Computed values

Task: estimate the r2SCAN+U+rVV10 result for cubic Cl6Cs2FeRb (Fm-3m, No. 225).
Answer: mean Cs Bader volume 41.2 Å³, mean Rb Bader volume 24.8 Å³, mean Fe Bader volume 9.0 Å³ and mean Cl Bader volume 33.6 Å³

Q: What does r2SCAN+rVV10 give for triclinic C14H20N2S2 (P-1, No. 2)?
A: The mean C Bader volume is 9.4 Å³, the mean H Bader volume is 6.4 Å³, the mean N Bader volume is 10.5 Å³ and the mean S Bader volume is 28.4 Å³.

Task: estimate the DFT (r2SCAN) result for Sr2CaPd (Cmcm).
Answer: unscreened plasma frequency 2.19 eV, Fermi velocity v_F (rms) 3.77 ×10⁵ m/s, resistivity–mean free path product (ρλ) 41.9 ×10⁻¹⁶ Ω m², min. plasma freq. 1.69 eV, largest principal value of ω_p 2.54 eV and resistivity scaling figure of merit ρλ for the best axis 33.6 ×10⁻¹⁶ Ω m²

Q: What does DFT (r2SCAN) give for monoclinic Co3Fe (P21/m, No. 11)?
A: The magnetization M is 2.15 Bohr magnetons per atom.

Task: estimate the DFT (r2SCAN) result for tetragonal BaMn2P2 (I4/mmm, No. 139).
Answer: 5p orbital population per Ba atom (occupied states) 6.0, band center ε_5p − E_VBM of occupied Ba states -13.85 eV, 3d orbital population per Mn atom (occupied states) 5.6, band center ε_3d − E_VBM of occupied Mn states -2.99 eV, 3p orbital population per P atom (occupied states) 4.5 and band center ε_3p − E_VBM of occupied P states -2.97 eV

Task: estimate the DFT (r2SCAN) result for cubic CoGaMgRh (F-43m, No. 216).
Answer: σ_abs/V for a small spherical nanoparticle in water at λ = 400–700 nm 22 μm²/μm³ and σ_abs/V for a small spherical nanoparticle in water at λ = 700–1350 nm 4.7 μm²/μm³

Q: What does hybrid DFT (HSE06) give for cubic Ni24Pt5 (I-43m, No. 217)?
A: The calculated E_gap is 0.00 eV.

Q: What does r2SCAN+rVV10 give for orthorhombic BiInMg3 (Cmcm, No. 63)?
A: The σ_abs/V for a small spherical nanoparticle in water at λ = 400–700 nm is 11 μm²/μm³ and the σ_abs/V for a small spherical nanoparticle in water at λ = 700–1350 nm is 3.3 μm²/μm³.

Q: What does DFT (r2SCAN) give for CaZrSi6O15·2H2O (C2/m)?
A: The 4d orbital population per Zr atom (occupied states) is 1.7, the band center ε_4d − E_VBM of occupied Zr states is -3.12 eV, the 1s orbital population per H atom (occupied states) is 0.3, the band center ε_1s − E_VBM of occupied H states is -6.76 eV, the 3p orbital population per Si atom (occupied states) is 0.9 and the band center ε_3p − E_VBM of occupied Si states is -4.68 eV.

Q: What does DFT (r2SCAN) give for orthorhombic Ir2W (Pnma, No. 62)?
A: The unscreened Drude plasma energy is 2.96 eV, the minimum principal-axis bare plasma energy ħω_p,min is 2.74 eV, the α_s (opaque sample) is 39 %, the visible light transmittance of a 10 nm film is 11 %, the hyperbolic window width is 0.00 eV and the average interband contribution to Im(ε) in the 800–2500 nm range is 53.

Q: What does DFT (r2SCAN) give for tetragonal Ba2O5Zr2 (P4/mmm, No. 123)?
A: The calculated E_gap is 0.00 eV.

Q: What does r2SCAN+rVV10 give for monoclinic Br4NbOTl (C2, No. 5)?
A: The electron effective mass along c is 0.46 m_e and the electron mass parallel to the b-axis is 1.4 m_e.

Task: estimate the r2SCAN+U+rVV10 result for monoclinic Br4Ga2I4Mn (C2/m, No. 12).
Answer: E(VB) − E(VB−1) in the spin channel of the valence-band maximum 0.00 eV

Task: estimate the r2SCAN+rVV10 result for Am(NO3)(SO4)·3H2O (P21/m).
Answer: E(VB) − E(VB−1) in the spin channel of the valence-band maximum 0.00 eV and absolute VBM↑–VBM↓ separation 1.87 eV

Task: estimate the DFT (r2SCAN) result for tetragonal Co2V2Y (I4/mmm, No. 139).
Answer: σ_abs/V for a small spherical nanoparticle in water at λ = 400–700 nm 10 μm²/μm³ and σ_abs/V for a small spherical nanoparticle in water at λ = 700–1350 nm 4.6 μm²/μm³

Q: What does DFT (r2SCAN) give for rhombohedral silver bismuth sulfide (R-3m, No. 166)?
A: The elastic stiffness constant C11 is 109 GPa, the elastic stiffness constant C12 is 55.8 GPa, the elastic stiffness constant C13 is 51.7 GPa, the elastic stiffness constant C33 is 81.3 GPa, the elastic stiffness constant C44 is 12.3 GPa and the elastic stiffness constant C14 is -1.1 GPa.

Q: What does DFT (r2SCAN) give for Zr2TiInC (P4/mmm)?
A: The rigidity modulus is 81.0 GPa, the Young's modulus of elasticity is 204 GPa, the Poisson's coefficient ν is 0.26, the D_calc is 6.64 g/cm³, the incompressibility K is 140 GPa and the elastic anisotropy (universal index) is 0.28.

Task: estimate the DFT (r2SCAN) result for tetragonal As3BiLa2Ni4 (P-4m2, No. 115).
Answer: interband ε_2 at 0.5 eV 78, interband ε_2 at 0.75 eV 32, interband ε_2 at 1 eV 25, interband ε_2 at 1.25 eV 19, interband ε_2 at 1.5 eV 14 and interband ε_2 at 2 eV 15

Task: estimate the r2SCAN+U result for tetragonal CuLa8Mn7O24 (P4/mmm, No. 123).
Answer: calculated E_gap 0.00 eV

Q: What does r2SCAN+rVV10 give for cubic Dy4Sb3 (I-43d, No. 220)?
A: The density of states at the Fermi energy including spin-orbit interaction is 0.93 per eV per atom.

Task: estimate the DFT (r2SCAN) result for Rb2NpPuO6 (Fm-3m).
Answer: average electron effective mass 3.80 m_e

Q: What does DFT (r2SCAN) give for monoclinic AuCu3Zn2 (C2/c, No. 15)?
A: The mean Cu Bader volume is 12.2 Å³, the mean Au Bader volume is 19.6 Å³ and the mean Zn Bader volume is 12.2 Å³.

Task: estimate the DFT (r2SCAN) result for monoclinic GaO5PaSr (C2/c, No. 15).
Answer: electron effective mass along c 18 m_e

Task: estimate the DFT (r2SCAN) result for orthorhombic AgAu (Pmmn, No. 59).
Answer: density of states at the Fermi energy including spin-orbit interaction 0.28 per eV per atom